{"formula": "bare Ru(0001) versus amorphous SiO2 with 4.1 OH per nm²", "case": "initial uptake of (2,4-dimethylpentadienyl)(ethylcyclopentadienyl)ruthenium after the inhibitor 3-hexyne (100 Pa; a layer with a one-molecule gap in each cell wherever it stays), precursor at 10 Pa", "xc": "transition-state theory on optB88-vdW//r2SCAN+rVV10 (no better than guessing on published processes)", "remark": "r2SCAN+rVV10 missed its lab check on sticking probabilities; first steps on ideal surfaces, not a film's selectivity; one patch of a glass that a learned potential made; the limits are for a further step that takes 1 s or no time; the slab has a lower form; this approach missed its lab check on selectivity; uptake on Ru(0001) is rough; uptake on SiO2 is rough", "lower limit of log10 of the uptake-rate ratio Ru(0001)/SiO2 at 150 °C": -13.0, "upper limit of log10 of the uptake rate on Ru(0001) over that on SiO2 at 150 °C": -8.8}